Computed values

Task: estimate the DFT-r2SCAN result for the point defect Zr_Bi (site 2 of 2) in a sheet of SnGeBi₄Te₈ (1 in 8) (remark: doubtful).
Answer: work function 4.17 eV

Q: What does DFT-r2SCAN give for the point defect Ge_Al (next to 1 N) in In₆Al₂N₅P₃ (#1) (1 in 4)?
A: The density of states within about 0.4 eV of the Fermi level is 0.088 states/eV per atom.

Task: estimate the DFT-PBEsol result for Pd₂NiGe₄ (#12).
Answer: density of states within about 0.4 eV of the Fermi level 0.402 states/eV per atom

Task: estimate the DFT-PBEsol result for LaY₃Sb₃Bi (#71) (remark: doubtful: the average over energy may be far from the value at the Fermi level itself, and can even change the other way).
Answer: density of states within about 0.4 eV of the Fermi level 0.182 states/eV per atom